Simulation summary

crystal; symmetry; case; functional; remark; result
Ni2CoV; No. 123; -; SevenNet-l3i5 (machine-learned potential); -; cell volume per atom 11.1 A^3/atom
Cr3KO8; No. 2; -; r2SCAN+rVV10; -; max. atomic spin moment m_s 2.371 Bohr magnetons
RhV15; No. 221; vanadium-site titanium (site 4 of 4), 1 in 30; r2SCAN; -; substitutional energy 0.27 eV
BaIrAlO6; P312; (11-20) surface, 10.1 Å film; r2SCAN+D3(BJ); -; EA 5.65 eV
Ta2WMn; Pmma; (001) surface, 8.8 Å film; r2SCAN+rVV10; -; surface energy per unit area 3.50 J/m2
Ni2AuSn4; R-3m; Li substituting for Au, 1 in 4; r2SCAN; -; substitutional energy 0.04 eV
Hf2Ir; I4/mmm; (001) surface, 5.2 Å film; LDA; -; calculated energy band gap 0.00 eV
D019 InNi3 (0001) surface; -; 4.2 Å film; PBEsol; -; work function φ 4.70 eV
NiNbSi (1 0 0) surface; No. 129; 7.1 Å film; HSE06; doubtful: it includes the strain energy of another functional's geometry; surface energy per unit area 2.89 J/m2
IrFr4O4; No. 12; neutral francium monovacancy (6-fold site), 36-atom cell; PBEsol; not the ground state; max. atomic spin moment m_s 1.167 Bohr magnetons
Ga7Zr3 (1 1 0) surface; No. 12; 7.7 Å film; PBEsol; -; density of states N(E) averaged over approximately E_F ± 0.2 eV 0.418 states/eV per atom
RbGeF2Cl; No. 11; -; HSE06; -; min. internuclear distance 1.828 Å